DFT results

- tetragonal CdAs2(100) on cubic CaO(100): r²SCAN+rVV10 work of separation (WoS) 0.489 J m⁻², minimum atom–atom distance between film and substrate 2.24 Å, dipole-induced potential shift at the interface 1.31 eV
- body-centered tetragonal In(101) on cubic BAs(111)B: r²SCAN+rVV10 (remark: this method failed a lab check: work of separation) work of separation (WoS) 1.47 J m⁻²
- MoS2/PtS2 vdW heterojunction: r²SCAN+rVV10 with HSE06 band edges conduction band step from PtS2 to MoS2 0.0985 eV
- NiCuAl [Cmcm]: r²SCAN formation energy from the elements -0.41 eV atom⁻¹
- Be on AlGaAs2(110): r²SCAN interface energy 1.73 J m⁻²
- Cmc21 Bi2SiO5(100) on P63/mmc CuScO2(11-20): r²SCAN+rVV10 work of separation (WoS) 1.46 J m⁻², minimum atom–atom distance between film and substrate 2.17 Å, dipole-induced potential shift at the interface 1.66 eV
- Ba2IrO4 [I4/mmm]: r²SCAN (remark: the magnetic order is undecided) net magnetization 0.12 μB per atom
- Pnma LaRhO3(110) on P2/c YTaO4(001): r²SCAN+rVV10 with HSE06 band edges valence band step from YTaO4 to LaRhO3 2.41 eV, conduction band step from YTaO4 to LaRhO3 -1.08 eV
- Be(0001) on BaF2(111) (fluorite structure): r²SCAN+rVV10 interface spacing 2.16 Å
- BeSnAsP [Cc]: HSE06 with spin-orbit coupling where it matters, at 300 K conduction-band DOS effective mass from HSE06 0.78 mₑ
- hexagonal AlB2(0001) on fcc Cu(100), fit 3: r²SCAN+rVV10 work of separation (WoS) 3.32 J m⁻², minimum atom–atom distance between film and substrate 2.41 Å, work function difference (AlB2 minus Cu) -0.130 eV
- rhombohedral InBO3(10-14) on M-LiTa3O8(110): r²SCAN+rVV10 work of separation (WoS) 0.943 J m⁻², minimum atom–atom distance between film and substrate 1.87 Å, dipole-induced potential shift at the interface -0.386 eV
- Immm K2PtS2(013) on R-3m GeSb2Te4(0001): r²SCAN+rVV10 work of separation (WoS) 0.462 J m⁻², minimum atom–atom distance between film and substrate 3.11 Å, dipole-induced potential shift at the interface -0.817 eV
- Sn(100) bonded to CaO(110): r²SCAN+rVV10 interface spacing 2.50 Å
- P212121 ZnO2H2(001) on P42/mnm MgF2(100): r²SCAN+rVV10 with HSE06 band edges valence band step from MgF2 to ZnO2H2 2.42 eV, conduction band step from MgF2 to ZnO2H2 -2.29 eV
- P2/c GdTaO4(001) on Amm2 BaTiO3(010): r²SCAN+rVV10 with HSE06 band edges (remark: 4f levels left out) valence band step from BaTiO3 to GdTaO4 -0.717 eV, conduction band step from BaTiO3 to GdTaO4 1.37 eV